Computed values

According to r2SCAN meta-GGA, La2PtPdP2 (space group P-6m2, hexagonal) (+2% (0001) biaxial strain) has a strain normal to the (0001) plane of -1.785 %. According to r²SCAN+D3(BJ), ZrSn2S5Se (space group P3m1, trigonal) (-1.6% (0001) biaxial strain) has a strain normal to the (0001) plane of 0.984 %. According to r2SCAN meta-GGA, Sc3As2S (space group P-3m1, trigonal) (+3.6% (0001) biaxial strain) has a strain normal to the (0001) plane of -2.534 %. According to r2SCAN meta-GGA, AlB7N8 (space group P3m1, trigonal) (+1% (0001) biaxial strain) has a strain normal to the (0001) plane of -0.154 %. At the r2SCAN meta-GGA level, SnGe12Si3 (space group P3m1) (-1.5% biaxial strain in the (0001) plane) shows a strain normal to the (0001) plane of 0.644 %. According to r2SCAN meta-GGA, Y2Ni2Te (space group P-6m2) (-1% biaxial strain in the (0001) plane) has a strain normal to the (0001) plane of 0.855 %. At the r²SCAN+D3(BJ) level, HfPt4Se9Te (space group P3m1, trigonal) (+0.8% (0001) biaxial strain) shows a strain normal to the (0001) plane of -1.373 %. At the r2SCAN meta-GGA level, PdRuF6 (space group R-3, rhombohedral) (+1% (0001) biaxial strain) shows a strain normal to the (0001) plane of -0.886 %. At the DFT (PBEsol) level, In2GaN3 (space group P-3m1, trigonal) (+2% (0001) biaxial strain) shows a strain normal to the (0001) plane of -0.987 %. According to r2SCAN meta-GGA, TaNbCo3Cu (space group R3m, rhombohedral) (+3% (0001) biaxial strain) has a strain normal to the (0001) plane of -2.129 %. According to HSE06 hybrid DFT, CdS (space group R3m, rhombohedral) (+2.25% (0001) biaxial strain) has a strain normal to the (0001) plane of -1.993 %. According to r2SCAN meta-GGA, AgAlSe2 (space group P3m1) (-0.5% biaxial strain in the (0001) plane) has a strain normal to the (0001) plane of 0.269 %. According to DFT (PBEsol), 4H-ZnS (+3.6% (0001) biaxial strain) has a strain normal to the (0001) plane of -2.165 %. At the r2SCAN meta-GGA level, VNbMoP3 (space group R3, rhombohedral) (+0.8% (0001) biaxial strain) shows a strain normal to the (0001) plane of -0.589 %. According to r2SCAN meta-GGA, Mg2PbS3 (space group P-3m1) (-1% biaxial strain in the (0001) plane) has a strain normal to the (0001) plane of 0.666 %. According to r²SCAN+D3(BJ), Te2Se (space group R3m, rhombohedral) (+2.4% (0001) biaxial strain) has a strain normal to the (0001) plane of -2.194 %. At the r2SCAN meta-GGA level, BeZnTe2 (space group P3m1) (-1.5% biaxial strain in the (0001) plane) shows a strain normal to the (0001) plane of 0.616 %. According to r2SCAN meta-GGA, CdGaAsS (space group R3m, rhombohedral) (+1% (0001) biaxial strain) has a strain normal to the (0001) plane of -0.578 %. According to r2SCAN meta-GGA, HgZnSSe (space group R3m, rhombohedral) (-0.5% (0001) biaxial strain) has a strain normal to the (0001) plane of 0.382 %. According to r2SCAN meta-GGA, Sn2Ge2STe3 (space group R3m, rhombohedral) (+3% (0001) biaxial strain) has a strain normal to the (0001) plane of -3.607 %. At the r2SCAN meta-GGA level, V6Mo (space group R-3, rhombohedral) (-1.5% (0001) biaxial strain) shows a strain normal to the (0001) plane of 2.386 %. At the r²SCAN+D3(BJ) level, Pt3SeS3Te2 (space group P3m1, trigonal) (+2.4% (0001) biaxial strain) shows a strain normal to the (0001) plane of -4.303 %. At the HSE06 hybrid DFT level, CoIr3Sb4Te4 (space group R3, rhombohedral) (+1.2% (0001) biaxial strain) shows a strain normal to the (0001) plane of -0.723 %. At the r²SCAN+D3(BJ) level, PdO2 (space group P63mc, hexagonal) (+1% (0001) biaxial strain) shows a strain normal to the (0001) plane of -1.327 %.